Computed values

r²SCAN+rVV10 run on OH adsorbed on Si0.5Ge0.5(100), with OH on each dimer's Si and H on its Ge, on alternate sides of the row, coverage 0.82 per nm², intact (remark: one random arrangement of the alloy; a bond of the surface opens) finished: minimum O-Si distance between adsorbate O and surface Si = 1.65 Å, largest change in O-H bond length on adsorption = -0.011 Å
rev-vdW-DF2 run on SiH3OC(CH3)(CHC(CH3)(O)) adsorbed on Si-terminated MnP-type RhSi(011) (axes b < a < c) (remark: a lower, chelated state may have been missed) finished: nearest surface Si distance from adsorbate O = 1.70 Å, nearest surface Si distance from adsorbate C = 1.98 Å, longest intra-adsorbate C-C bond length = 1.53 Å, longest intra-adsorbate C-O bond length = 1.45 Å, O–Si bond length in the adsorbate = 1.66 Å, longest intra-adsorbate Si-H bond length = 1.54 Å
rev-vdW-DF2 run on atomic O adsorbate on the Si termination of CoSi2(111) after preadsorption of CO to a surface density of 3.6 per nm², 1.12 nm² cell finished: nearest surface Si distance from adsorbate O = 1.61 Å, nearest surface Co distance from adsorbate O = 2.04 Å
r²SCAN+rVV10 run on CF3COOH on dehydrated amorphous SiO2 with strained, exposed Si and 1.4 free OH/nm², coverage 0.69 per nm², intact (remark: one small patch, and a learned potential made the glass; the surface is metastable, as it has a lower form; at best metastable, as a reacted form is lower in r2SCAN+rVV10) finished: minimum O-Si distance between adsorbate O and surface Si = 1.88 Å, shortest hydrogen-to-acceptor distance, O-H···O, with the H from the adsorbate = 1.57 Å, largest change in C-O bond length on adsorption = -0.066 Å, largest change in O-H bond length on adsorption = 0.052 Å, largest change in C-F bond length on adsorption = 0.014 Å
rev-vdW-DF2 run on CH3OH adsorbed on Si-terminated t-WSi2(112) finished: nearest surface Si distance from adsorbate O = 2.00 Å, longest intra-adsorbate C-H bond length = 1.10 Å, C–O bond length in the adsorbate = 1.47 Å, O–H bond length in the adsorbate = 0.98 Å
rev-vdW-DF2 run on OH on bare NiSi(010), Miller indices referred to the Pnma cell with b as the short axis, coverage 0.89 per nm², intact (remark: may include a relaxation of the slab itself; the thin slab distorts; the surface is metastable, as it has a lower form) finished: minimum O-Si distance between adsorbate O and surface Si = 1.66 Å
rev-vdW-DF2 run on OH adsorbed on Co/Si-terminated CoSi(100) finished: nearest surface Si distance from adsorbate O = 1.74 Å, nearest surface Co distance from adsorbate O = 2.16 Å, O–H bond length in the adsorbate = 0.98 Å
rev-vdW-DF2 run on SiIOH adsorbed on the Si-terminated (10-11) surface of hexagonal MoSi2 finished: nearest surface Si distance from adsorbate O = 1.85 Å, nearest surface Mo distance from adsorbate Si = 2.52 Å, d_min(Si_ads-Si_surf) = 2.73 Å, O–H bond length in the adsorbate = 0.98 Å, O–Si bond length in the adsorbate = 1.88 Å, Si–I bond length in the adsorbate = 2.50 Å
rev-vdW-DF2 run on atomic O adsorbed on Si-terminated C54-TiSi2(111) finished: nearest surface Si distance from adsorbate O = 1.64 Å, nearest surface Ti distance from adsorbate O = 1.92 Å
r²SCAN+rVV10 run on atomic O adsorbed on amorphous Si3N4 with 4.3 F and 4.3 NH per nm², coverage 0.86 per nm² (remark: one small patch, and a learned potential made the glass; the surface is metastable, as it has a lower form; a bond of the surface opens) finished: minimum O-Si distance between adsorbate O and surface Si = 1.60 Å
rev-vdW-DF2 run on OSiO adspecies on the Si termination of NiSi2(111) finished: nearest surface Si distance from adsorbate O = 1.72 Å, nearest surface Ni distance from adsorbate Si = 2.28 Å, d_min(Si_ads-Si_surf) = 2.37 Å, O–Si bond length in the adsorbate = 1.67 Å
rev-vdW-DF2 run on COOH adspecies on the Si termination of TaSi2(10-12) finished: nearest surface Si distance from adsorbate O = 1.75 Å, nearest surface Ta distance from adsorbate C = 2.23 Å, longest intra-adsorbate O-C bond length = 1.33 Å, O–H bond length in the adsorbate = 0.98 Å